First-principles data

Calculations on BaSe$_{2}$S in #4 (temperature: 300) with r²SCAN+rVV10 yield a κ$_{L}$ along the highest-κ direction at 300 K (r2SCAN, BTE) of 1.66 W/(m K), a Tr(κ$_{L}$)/3 of the isotopically pure material at 300 K (BTE, r2SCAN functional) of 1.65 W/(m K), a four-phonon contribution to the total scattering rate of heat-carrying phonons at 300 K (BTE, r2SCAN) of 6.3 %, a cutoff MFP giving half of the total lattice thermal conductivity at 300 K by the BTE with the r2SCAN meta-GGA of 23.6 nm, a κ$_{L}$ along a at 300 K (BTE, r2SCAN) of 1.66 W/(m K) and a phonon thermal conductivity along b at 300 K from r²SCAN Boltzmann transport calculations of 1.62 W/(m K).

Calculations on ZnBeTe2 in I-42d (temperature: 300) with DFT (r2SCAN) yield a κ$_{L}$ along the highest-κ direction at 300 K (r2SCAN, BTE) of 16.28 W/(m K), a Tr(κ$_{L}$)/3 of the isotopically pure material at 300 K (BTE, r2SCAN functional) of 16.87 W/(m K), a four-phonon contribution to the total scattering rate of heat-carrying phonons at 300 K (BTE, r2SCAN) of 9.2 %, a cutoff MFP giving half of the total lattice thermal conductivity at 300 K by the BTE with the r2SCAN meta-GGA of 181.2 nm, a κ$_{L}$ along a at 300 K (BTE, r2SCAN) of 16.28 W/(m K) and a phonon thermal conductivity along b at 300 K from r²SCAN Boltzmann transport calculations of 16.28 W/(m K).

With DFT (r2SCAN), we obtain for BeCd$_{3}$Te$_{4}$ in #215 (temperature: 300) a κ$_{L}$ along the highest-κ direction at 300 K (r2SCAN, BTE) of 4.69 W/(m K), a Tr(κ$_{L}$)/3 of the isotopically pure material at 300 K (BTE, r2SCAN functional) of 4.80 W/(m K), a four-phonon contribution to the total scattering rate of heat-carrying phonons at 300 K (BTE, r2SCAN) of 21.1 %, a cutoff MFP giving half of the total lattice thermal conductivity at 300 K by the BTE with the r2SCAN meta-GGA of 77.1 nm, a κ$_{L}$ along a at 300 K (BTE, r2SCAN) of 4.69 W/(m K) and a phonon thermal conductivity along b at 300 K from r²SCAN Boltzmann transport calculations of 4.69 W/(m K).

With DFT (r2SCAN), we obtain for Ga$_{2}$SiO$_{4}$F$_{2}$ in #62 a κ$_{L}$ along the highest-κ direction at 300 K (r2SCAN, BTE) of 13.10 W/(m K).

With DFT (r2SCAN), we obtain for MoZn$_{3}$N$_{4}$ in #31 a κ$_{L}$ along the highest-κ direction at 300 K (r2SCAN, BTE) of 35.16 W/(m K) and a r2SCAN isotope effect P = (κ$_{pure}$ − κ$_{nat}$)/κ$_{nat}$ on the lattice thermal conductivity at 300 K of 7.4 %.

Calculations on LuYO$_{4}$ in #8 with DFT (r2SCAN) yield a κ$_{L}$ along the highest-κ direction at 300 K (r2SCAN, BTE) of 17.87 W/(m K).

With DFT (r2SCAN), we obtain for Mg3ZnS4 in I-42m a κ$_{L}$ along the highest-κ direction at 300 K (r2SCAN, BTE) of 16.63 W/(m K).

Calculations on BiLa$_{3}$O$_{6}$ in #63 (temperature: 300) with DFT (r2SCAN) yield a κ$_{L}$ along the highest-κ direction at 300 K (r2SCAN, BTE) of 5.73 W/(m K), a Tr(κ$_{L}$)/3 of the isotopically pure material at 300 K (BTE, r2SCAN functional) of 4.04 W/(m K), a four-phonon contribution to the total scattering rate of heat-carrying phonons at 300 K (BTE, r2SCAN) of 4.1 %, a cutoff MFP giving half of the total lattice thermal conductivity at 300 K by the BTE with the r2SCAN meta-GGA of 48.2 nm, a κ$_{L}$ along a at 300 K (BTE, r2SCAN) of 3.98 W/(m K) and a phonon thermal conductivity along b at 300 K from r²SCAN Boltzmann transport calculations of 2.41 W/(m K).

With DFT (r2SCAN), we obtain for PbSb2O6-type CaSb2O6 in P-31m a κ$_{L}$ along the highest-κ direction at 300 K (r2SCAN, BTE) of 16.66 W/(m K).

With DFT (r2SCAN), we obtain for Cd$_{7}$CaO$_{8}$ in #187 a κ$_{L}$ along the highest-κ direction at 300 K (r2SCAN, BTE) of 17.93 W/(m K).

With DFT (r2SCAN), we obtain for AlDyO$_{3}$ in #62 a κ$_{L}$ along the highest-κ direction at 300 K (r2SCAN, BTE) of 12.34 W/(m K).

Calculations on ordered Mg$_{0.5}$Zn$_{0.5}$S in #33 (temperature: 300) with r²SCAN+rVV10 yield a κ$_{L}$ along the highest-κ direction at 300 K (r2SCAN, BTE) of 13.60 W/(m K), a Tr(κ$_{L}$)/3 of the isotopically pure material at 300 K (BTE, r2SCAN functional) of 13.32 W/(m K), a four-phonon contribution to the total scattering rate of heat-carrying phonons at 300 K (BTE, r2SCAN) of 8.8 %, a cutoff MFP giving half of the total lattice thermal conductivity at 300 K by the BTE with the r2SCAN meta-GGA of 199.6 nm, a κ$_{L}$ along a at 300 K (BTE, r2SCAN) of 12.37 W/(m K) and a phonon thermal conductivity along b at 300 K from r²SCAN Boltzmann transport calculations of 12.72 W/(m K).

Calculations on PbGe$_{2}$O$_{6}$ in #136 (temperature: 300) with DFT (r2SCAN) yield a κ$_{L}$ along the highest-κ direction at 300 K (r2SCAN, BTE) of 11.86 W/(m K), a Tr(κ$_{L}$)/3 of the isotopically pure material at 300 K (BTE, r2SCAN functional) of 11.62 W/(m K), a four-phonon contribution to the total scattering rate of heat-carrying phonons at 300 K (BTE, r2SCAN) of 3.8 %, a cutoff MFP giving half of the total lattice thermal conductivity at 300 K by the BTE with the r2SCAN meta-GGA of 31.7 nm, a κ$_{L}$ along a at 300 K (BTE, r2SCAN) of 11.30 W/(m K) and a phonon thermal conductivity along b at 300 K from r²SCAN Boltzmann transport calculations of 11.30 W/(m K).

With DFT (r2SCAN), we obtain for MgNa$_{2}$SiO$_{4}$ in #7 a κ$_{L}$ along the highest-κ direction at 300 K (r2SCAN, BTE) of 7.38 W/(m K).

With DFT (r2SCAN), we obtain for BeTe in #216 a κ$_{L}$ along the highest-κ direction at 300 K (r2SCAN, BTE) of 77.25 W/(m K).

Calculations on Ti$_{2}$Rb$_{2}$O$_{5}$ in #12 (temperature: 300) with DFT (r2SCAN) yield a κ$_{L}$ along the highest-κ direction at 300 K (r2SCAN, BTE) of 2.55 W/(m K), a Tr(κ$_{L}$)/3 of the isotopically pure material at 300 K (BTE, r2SCAN functional) of 1.89 W/(m K), a four-phonon contribution to the total scattering rate of heat-carrying phonons at 300 K (BTE, r2SCAN) of 21.9 %, a cutoff MFP giving half of the total lattice thermal conductivity at 300 K by the BTE with the r2SCAN meta-GGA of 2.4 nm, a κ$_{L}$ along a at 300 K (BTE, r2SCAN) of 1.95 W/(m K) and a phonon thermal conductivity along b at 300 K from r²SCAN Boltzmann transport calculations of 2.55 W/(m K).

Calculations on NbTaLi$_{2}$O$_{6}$ in #146 with DFT (r2SCAN) yield a κ$_{L}$ along the highest-κ direction at 300 K (r2SCAN, BTE) of 5.87 W/(m K).

Calculations on ordered Ge$_{0.25}$Si$_{0.75}$O$_{2}$ in #154 with DFT (r2SCAN) yield a κ$_{L}$ along the highest-κ direction at 300 K (r2SCAN, BTE) of 7.90 W/(m K).

Calculations on MgAg$_{2}$GeSe$_{4}$ in #82 with DFT (r2SCAN) yield a κ$_{L}$ along the highest-κ direction at 300 K (r2SCAN, BTE) of 0.54 W/(m K).

Calculations on Ga$_{2}$Mg$_{2}$S$_{5}$ in #164 with r²SCAN+rVV10 yield a κ$_{L}$ along the highest-κ direction at 300 K (r2SCAN, BTE) of 14.12 W/(m K).

With DFT (r2SCAN), we obtain for double perovskite TaScBa$_{2}$O$_{6}$ a κ$_{L}$ along the highest-κ direction at 300 K (r2SCAN, BTE) of 7.55 W/(m K).

Calculations on AgMg2InTe4 in I-42m with DFT (r2SCAN) yield a κ$_{L}$ along the highest-κ direction at 300 K (r2SCAN, BTE) of 2.89 W/(m K).

Calculations on Bi$_{2}$LaLi$_{3}$ in #164 with r²SCAN+rVV10 yield a κ$_{L}$ along the highest-κ direction at 300 K (r2SCAN, BTE) of 4.61 W/(m K).

With DFT (r2SCAN), we obtain for HfCa$_{6}$S$_{8}$ in #225 a κ$_{L}$ along the highest-κ direction at 300 K (r2SCAN, BTE) of 5.45 W/(m K) and a r2SCAN isotope effect P = (κ$_{pure}$ − κ$_{nat}$)/κ$_{nat}$ on the lattice thermal conductivity at 300 K of 1.74 %.